DFT results

amorphous multicomponent oxide with In, Ga and Zn cations in a mole ratio of 3:2:1, O atom (bonded to 3 In and 1 Ga; 2.46 Å from the defect) at an O vacancy with one H 2.8 Å away (charge -1; as H on metal; the missing O was bonded to 4 In; the metals nearest to the vacant site are In at 1.7 Å, In at 2.0 Å, In at 2.2 Å, In at 2.4 Å and Ga at 3.4 Å) / DFT-r2SCAN (remark: not checked against measurements; a learned potential made the glass; it may ionize in a larger cell; metals trap two of the electrons, and in HSE06 such forms are almost never as stable as charge +1; without the cell's charged background, about 0.2 eV higher per unit of positive charge; with the core hole its sign may differ) / initial-state O 1s binding-energy shift (relative to its element's mean in the defect-free film): 0.03 eV / initial-state O 1s binding-energy shift (relative to the same atom without the defect): 0.46 eV
amorphous multicomponent oxide with In, Ga and Zn cations in a mole ratio of 3:1:1, O atom (bonded to 3 In; 3.66 Å from the defect) at an O vacancy holding one H (charge -1; as H on metal; the missing O was bonded to 2 In and 2 Zn; nearest metals Zn at 1.9 Å, In at 2.2 Å, In at 2.3 Å, Zn at 2.3 Å and Zn at 3.0 Å) / DFT-r2SCAN (remark: not checked against measurements; a learned potential made the glass; it may ionize in a larger cell; metals trap two of the electrons, and in HSE06 such forms are almost never as stable as charge +1; without the cell's charged background, about 0.2 eV higher per unit of positive charge; with the core hole its sign may differ) / initial-state O 1s binding-energy shift (relative to its element's mean in the defect-free film): -0.69 eV / initial-state O 1s binding-energy shift (relative to the same atom without the defect): -0.27 eV
amorphous-phase InGaZnO₄, O atom (bonded to 3 In; 3.28 Å from the defect) at an O vacancy with one H 2.2 Å away (charge -1; as H on metal; the missing O was bonded to 1 In, 1 Ga and 1 Zn; the metals nearest to the vacant site are In at 1.6 Å, Ga at 1.7 Å, Zn at 2.5 Å, Zn at 2.7 Å and Ga at 3.7 Å) / DFT-r2SCAN (remark: not checked against measurements; a learned potential made the glass; metals trap two of the electrons, and in HSE06 such forms are almost never as stable as charge +1; without the cell's charged background, about 0.2 eV higher per unit of positive charge; with the core hole its sign may differ) / initial-state O 1s binding-energy shift (relative to its element's mean in the defect-free film): -0.20 eV / initial-state O 1s binding-energy shift (relative to the same atom without the defect): -0.16 eV
amorphous Ga-Zn oxide (Ga:Zn = 5:1), O atom (bonded to 3 Ga; 2.26 Å from the defect) at an O vacancy (charge +2; the missing O was bonded to 3 Ga; nearest metals Ga at 1.8 Å, Ga at 2.0 Å, Ga at 2.4 Å, Ga at 3.2 Å and Ga at 3.2 Å) / DFT-r2SCAN (remark: not checked against measurements; a learned potential made the glass; without the cell's charged background, about 0.2 eV higher per unit of positive charge; with the core hole its sign may differ) / initial-state O 1s binding-energy shift (relative to its element's mean in the defect-free film): -0.05 eV / initial-state O 1s binding-energy shift (relative to the same atom without the defect): 0.32 eV
amorphous In-Ga-O with In:Ga = 2:1, O atom (bonded to 1 In and 2 Ga; to 2 In and 2 Ga without the defect; 2.64 Å from the defect) at an O vacancy holding two H (charge +2; as one H on metal and a hydroxyl; the missing O was bonded to 1 In and 2 Ga; nearest metals Ga at 1.8 Å, Ga at 2.0 Å, In at 2.6 Å, In at 3.3 Å and In at 3.3 Å) / DFT-r2SCAN (remark: not checked against measurements; a learned potential made the glass; includes a lasting rearrangement of the glass; without the cell's charged background, about 0.2 eV higher per unit of positive charge; with the core hole its sign may differ) / initial-state O 1s binding-energy shift (relative to its element's mean in the defect-free film): 0.27 eV / initial-state O 1s binding-energy shift (relative to the same atom without the defect): 0.00 eV
amorphous In-Zn-O with In:Zn = 1:1, O atom (bonded to 3 In; to 4 In without the defect; 3.77 Å from the defect) at an O vacancy (charge +2; the missing O was bonded to 3 In and 1 Zn; nearest metals Zn at 1.8 Å, In at 2.5 Å, In at 2.7 Å, In at 2.7 Å and Zn at 3.0 Å) / DFT-r2SCAN (remark: not checked against measurements; a learned potential made the glass; includes a lasting rearrangement of the glass; without the cell's charged background, about 0.2 eV higher per unit of positive charge; with the core hole its sign may differ) / initial-state O 1s binding-energy shift (relative to its element's mean in the defect-free film): -0.16 eV / initial-state O 1s binding-energy shift (relative to the same atom without the defect): -0.41 eV
amorphous In-Zn-O with In:Zn = 1:2, O atom (bonded to 1 In and 3 Zn; 2.93 Å from the defect) at an O vacancy with one H 2.9 Å away (charge -1; as H on metal; the missing O was bonded to 1 In and 3 Zn; the metals nearest to the vacant site are Zn at 1.5 Å, Zn at 1.6 Å, Zn at 1.9 Å, In at 2.7 Å and In at 2.9 Å) / DFT-r2SCAN (remark: not checked against measurements; a learned potential made the glass; metals trap two of the electrons, and in HSE06 such forms are almost never as stable as charge +1; without the cell's charged background, about 0.2 eV higher per unit of positive charge; with the core hole its sign may differ) / initial-state O 1s binding-energy shift (relative to its element's mean in the defect-free film): 0.08 eV / initial-state O 1s binding-energy shift (relative to the same atom without the defect): -0.02 eV
amorphous In-Zn oxide (In:Zn = 1:5), O atom (bonded to 3 In and 1 Zn; 3.39 Å from the defect) at an O vacancy (charge 0; the missing O was bonded to 1 In and 3 Zn; nearest metals In at 2.1 Å, Zn at 2.2 Å, Zn at 2.5 Å, Zn at 2.7 Å and Zn at 3.1 Å) / DFT-r2SCAN (remark: not checked against measurements; a learned potential made the glass; it may ionize in a larger cell; with the core hole its sign may differ) / initial-state O 1s binding-energy shift (relative to its element's mean in the defect-free film): -0.21 eV / initial-state O 1s binding-energy shift (relative to the same atom without the defect): -0.10 eV
amorphous Ga-Zn-O with Ga:Zn = 1:5, O atom (of a hydroxyl; neighbours Zn at 1.99 Å (which has 4 O), Zn at 1.99 Å (4 O), Zn at 2.03 Å (4 O); H at 0.966 Å; 0.97 Å from the defect) at an O vacancy holding two H (charge +2; as one H on metal and a hydroxyl; the missing O was bonded to 2 Ga and 1 Zn; nearest metals Ga at 1.7 Å, Zn at 2.0 Å, Ga at 2.9 Å, Zn at 3.0 Å and Ga at 3.3 Å) / DFT-r2SCAN (remark: not checked against measurements; a learned potential made the glass; without the cell's charged background, about 0.2 eV higher per unit of positive charge; with the core hole its sign may differ) / initial-state O 1s binding-energy shift (relative to its element's mean in the defect-free film): 1.22 eV / initial-state O 1s binding-energy shift (relative to the same atom without the defect): 2.08 eV
amorphous In-Zn oxide (In:Zn = 2:1), O atom (bonded to 3 In and 1 Zn; 3.57 Å from the defect) (the higher in shift of 2 such) at an O vacancy (charge +2; the missing O was bonded to 3 In; nearest metals In at 2.0 Å, In at 2.5 Å, In at 3.4 Å, In at 3.5 Å and In at 3.7 Å) / DFT-r2SCAN (remark: not checked against measurements; a learned potential made the glass; without the cell's charged background, about 0.2 eV higher per unit of positive charge; with the core hole its sign may differ) / initial-state O 1s binding-energy shift (relative to its element's mean in the defect-free film): 0.10 eV / initial-state O 1s binding-energy shift (relative to the same atom without the defect): 0.03 eV
amorphous In-Zn oxide (In:Zn = 5:1), O atom (bonded to 3 In and 1 Zn; 3.65 Å from the defect) at interstitial H (charge -1; as a hydroxyl; nearest metals In at 2.4 Å, In at 2.7 Å, In at 2.8 Å, In at 2.8 Å and Zn at 3.2 Å) / DFT-r2SCAN (remark: not checked against measurements; a learned potential made the glass; it may ionize in a larger cell; metals trap two of the electrons, and in HSE06 such forms are almost never as stable as charge +1; includes a lasting rearrangement of the glass; without the cell's charged background, about 0.2 eV higher per unit of positive charge; with the core hole its sign may differ) / initial-state O 1s binding-energy shift (relative to its element's mean in the defect-free film): -0.05 eV / initial-state O 1s binding-energy shift (relative to the same atom without the defect): 0.09 eV
amorphous multicomponent oxide with In, Ga and Zn cations in a mole ratio of 1:3:6, O atom (bonded to 1 In, 1 Ga and 2 Zn; 3.72 Å from the defect) at interstitial H (charge -1; as a hydroxyl; nearest metals Zn at 2.3 Å, Zn at 2.5 Å, Ga at 2.6 Å, Ga at 2.6 Å and Zn at 2.7 Å) / DFT-r2SCAN (remark: not checked against measurements; a learned potential made the glass; it may ionize in a larger cell; metals trap two of the electrons, and in HSE06 such forms are almost never as stable as charge +1; without the cell's charged background, about 0.2 eV higher per unit of positive charge; with the core hole its sign may differ) / initial-state O 1s binding-energy shift (relative to its element's mean in the defect-free film): 0.35 eV / initial-state O 1s binding-energy shift (relative to the same atom without the defect): 0.13 eV